Simulation summary

HSE06 run on Al₇BN₈ (Cm), gold dopant on an aluminum site (AuAl), an ordered alloy, on the 4b site with 4 N neighbours at a mean 1.90 Å finished: closest gold–nitrogen distance, charge state -1 = 2.09 Å, magnitude of the Au displacement from its lattice site for defect charge -1 = 0.40 Å, closest gold–nitrogen distance, charge state -2 = 2.09 Å, magnitude of the Au displacement from its lattice site for defect charge -2 = 0.50 Å